Calculations on a surface Hf atom (bonded to 6 O, and to N of the adsorbate; 3.2 Å below the adsorbate-free surface's top heavy atom) beside intact adsorbed NMe3 on amorphous HfO2 with 6.7 OH groups/nm² (surface coverage 0.84 nm⁻²) with HSE06 ΔSCF on r²SCAN+rVV10 geometries (remark: its lab check passed, but had no case like this; one small patch, and a learned potential made the glass; less sure for a transition metal in a compound) yield a core-level Hf 4f7/2 binding-energy shift (relative to the substrate's own line) of 0.27 eV.